DFT results

We ran HSE06 hybrid DFT on B at an interstitial site in Si2CN4 [Aea2, no. 41] (remark: a lower state may be missing; the host's gap may be too narrow; this method missed its lab check) and found that its transition level above valence band (-1/-2) is 4.16 eV and its transition level below conduction band (-1/-2) is 1.65 eV. When a defect pair of N at an interstitial site and N at an interstitial site in baddeleyite-type HfO2 (lowest-energy configuration for each charge state) is calculated with HSE06 hybrid DFT (remark: not checked against measurements), the transition level above valence band (+2/0) is 1.93 eV, the pressure coefficient of the transition level's height above the valence band (+2/0) is -13 meV/GPa and the pressure coefficient of the transition level's depth below the conduction band (+2/0) is 13 meV/GPa. We ran DD-r2SCAN on an As antisite on the Ga site in CuAu-I ordered InGaAs2 [P-4m2, no. 115] (ordered phase of the alloy, minimum-energy defect configuration at each q) (remark: not checked against measurements) and found that its transition level above valence band (+2/+1) is 0.19 eV, its pressure coefficient of the transition level's height above the valence band (+2/+1) is 6 meV/GPa and its pressure coefficient of the transition level's depth below the conduction band (+2/+1) is 93 meV/GPa. We ran r2SCAN+rVV10 on a vacancy of Se beside a vacancy of Se across the layer in free-standing monolayer SnSe (puckered) (remark: one charge is never the lowest in HSE06 (negative U); an unsure charge correction; such values missed their lab check) and found that its transition level above valence band (+2/+1) is 0.28 eV, its transition level below conduction band (+2/+1) is 1.11 eV and its transition level relative to the vacuum level (+2/+1) is -4.37 eV. When Mn at the Al position in wurtzite AlN (lowest-energy configuration for each charge state) is calculated with HSE06 hybrid DFT (remark: not checked against measurements), the transition level above valence band (0/-1) is 2.32 eV, the pressure coefficient of the transition level's height above the valence band (0/-1) is 22 meV/GPa and the pressure coefficient of the transition level's depth below the conduction band (0/-1) is 22 meV/GPa. When AlN (P63mc) is measured, the defect level above the valence band is 2.6 eV (for Mn, deep acceptor, photoionization absorption bands). When N at the O position in ceria (CeO2) [Fm-3m, no. 225] is calculated with r2SCAN with HSE06 band edges (remark: r2SCAN misplaces the host's 4f levels; an unsure finite-size correction; the host's gap may be too narrow; this method missed its lab check), the transition level above valence band (+5/+4) is 1.08 eV and the transition level below conduction band (+5/+4) is 2.55 eV. We ran r2SCAN+rVV10 with HSE06 band edges on interstitial Si in GeAsSe [Pnna] (remark: a charge may not be stable; a lower state may be missing; an unsure finite-size correction) and found that its transition level above valence band (+4/+2) is 0.04 eV and its transition level below conduction band (+4/+2) is 2.23 eV. We ran r2SCAN+rVV10 with HSE06 band edges on Hf on W's site in 2H-WSe2 [P63/mmc] (remark: spin-orbit coupling matters here, and is left out; less sure for a partly filled d or f shell; a lower state may be missing) and found that its transition level above valence band (0/-1) is 0.33 eV and its transition level below conduction band (0/-1) is 1.17 eV. When a substitutional Y dopant in α-Ge is calculated with HSE06 hybrid DFT (remark: an unsure finite-size correction; not converged with the cell's size; spin-orbit coupling matters here, and is left out; may be too deep; this method missed its lab check), the transition level above valence band (0/-1) is 0.07 eV and the transition level below conduction band (0/-1) is 0.69 eV. We ran HSE06 hybrid DFT on a defect pair of H at an interstitial site and an O vacancy in cubic In2O3 (N↑ − N↓ equivalent to 0 μB at q = +3 and 1 μB at q = +2) (remark: one charge is never the lowest (negative U); the pair isn't bound at some charges) and found that its transition level above valence band (+3/+2) is 2.27 eV and its transition level below conduction band (+3/+2) is 0.34 eV. When interstitial Hf in diamond cubic Si [Fd-3m] (in its lowest form at each charge) is calculated with r2SCAN meta-GGA (remark: the spin is unsure), the transition level above valence band (+2/+1) is 0.09 eV, the pressure coefficient of the transition level's height above the valence band (+2/+1) is -15 meV/GPa and the pressure coefficient of the transition level's depth below the conduction band (+2/+1) is -3 meV/GPa. Experimentally, Si (Fd-3m) has a defect level above the valence band of 0.32 eV (single crystal, for Hf, double donor, interstitial, DLTS). When a substitutional Ce dopant in diamond (C) is calculated with G0W0@r2SCAN + r2SCAN relaxation energies (remark: not converged with the cell's size; less sure for a partly filled d or f shell; the host's gap may be too narrow; a doubtful quasiparticle; not checked against measurements), the transition level above valence band (+1/0) is 1.79 eV. We ran HSE06 hybrid DFT on a defect pair of N at the O position and Mg at the Ti position in anatase (TiO2) (lowest-energy configuration for each charge state) (remark: the pair may not be bound; not checked against measurements) and found that its transition level above valence band (0/-3) is 2.46 eV, its pressure coefficient of the transition level's height above the valence band (0/-3) is -11 meV/GPa and its pressure coefficient of the transition level's depth below the conduction band (0/-3) is 10 meV/GPa. We ran HSE06 hybrid DFT on Ni at the Si position in 4H-SiC [P6_3mc, no. 186] (Si(h) site, total magnetization 1 μ_B (q = +1) and 2 μ_B (q = 0)) and found that its transition level above valence band (+1/0) is 0.40 eV and its transition level below conduction band (+1/0) is 2.74 eV. When As at the Se position in zinc-blende ZnSe [F-43m, no. 216] is calculated with r2SCAN with HSE06 band edges + a polaron self-interaction correction (remark: may be too deep; the host's gap may be too narrow; this method missed its lab check), the transition level above valence band (0/-1) is 0.75 eV and the transition level below conduction band (0/-1) is 1.67 eV. When ZnSe (F-43m) is measured, the defect level above the valence band is 110 meV (for As, acceptor) and the defect level above the valence band is 0.7 eV (for As, acceptor, Se site). When N2 on Te's site in free-standing monolayer 2H-MoTe2 is calculated with rev-vdW-DF2 (remark: such values missed their lab check), the transition level above valence band (+2/+1) is -0.26 eV, the transition level below conduction band (+2/+1) is 1.36 eV, the transition level relative to the vacuum level (+2/+1) is -5.34 eV, the transition level above valence band (+1/0) is 0.32 eV, the transition level below conduction band (+1/0) is 0.79 eV and the transition level relative to the vacuum level (+1/0) is -4.76 eV. When Mg_W in free-standing monolayer 2H-WS2 is calculated with rev-vdW-DF2 (remark: such values missed their lab check), the transition level above valence band (+1/0) is -0.02 eV, the transition level below conduction band (+1/0) is 1.88 eV, the transition level relative to the vacuum level (+1/0) is -5.94 eV, the transition level above valence band (0/-1) is 0.95 eV, the transition level below conduction band (0/-1) is 0.92 eV and the transition level relative to the vacuum level (0/-1) is -4.98 eV. We ran DD-RSH-CAM on W at an interstitial site in tetragonal PbTiO3 (remark: a lower state may be missing; spin-orbit coupling matters here, and is left out; less sure for a partly filled d or f shell; the guest may have taken a host atom's site; this method missed its lab check) and found that its transition level above valence band (+5/+3) is 2.09 eV and its transition level below conduction band (+5/+3) is 1.79 eV. When Ca at the Si position in zinc-blende GeSi is calculated with G0W0@r2SCAN + r2SCAN relaxation energies (remark: not converged with the cell's size; a charge may not be stable; not checked against measurements), the transition level above valence band (0/-1) is 0.66 eV. We ran HSE06 hybrid DFT on CH on S's site in free-standing monolayer 2H-MoS2 (remark: depends on the cell's size; such values missed their lab check) and found that its transition level above valence band (+1/0) is -0.23 eV, its transition level below conduction band (+1/0) is 2.46 eV and its transition level relative to the vacuum level (+1/0) is -6.61 eV. When V_Sn in free-standing monolayer 1T-SnS2 is calculated with HSE06 hybrid DFT (remark: a charge is only barely stable; such values missed their lab check), the transition level above valence band (-1/-2) is 2.42 eV, the transition level below conduction band (-1/-2) is 0.10 eV and the transition level relative to the vacuum level (-1/-2) is -5.02 eV. We ran dielectric-dependent range-separated hybrid r2SCAN on S on Sn's site in free-standing monolayer SnS (puckered) (remark: one charge is never the lowest in HSE06 (negative U); such values missed their lab check) and found that its transition level above valence band (+2/+1) is 0.62 eV, its transition level below conduction band (+2/+1) is 2.46 eV and its transition level relative to the vacuum level (+2/+1) is -5.05 eV. We ran r2SCAN meta-GGA on an extra La atom in amorphous Al2SiO5 (mean over cells' lowest sites) (remark: not checked against measurements; a learned potential made the glass; charge or spin leaves the guest in some cells) and found that its transition level above valence band (+1/0) is 3.46 eV. When amorphous Al2O3 with one added Mo atom (ground-state site in each structural model, averaged over models) is calculated with DD-PBE0 on r2SCAN geometries (remark: not checked against measurements; a learned potential made the glass), the transition level above valence band (+4/+3) is 2.74 eV.